1. O interstitial in an amorphous In-Zn mixed oxide (In:Zn = 1:3 by moles of metal), at a site where it rests at charge 0 as a peroxide ion, with O bonded to Zn at 2.08 Å, In at 2.27 Å, and O bonded to Zn at 2.02 Å, Zn at 2.02 Å, Zn at 2.05 Å: r²SCAN (remark: a learned potential made the glass; not checked against measurements, and a related check on crystals missed; a single hole may be bound too weakly; one site in one model; includes a lasting rearrangement of the glass) effective electron correlation energy (U) -0.58 eV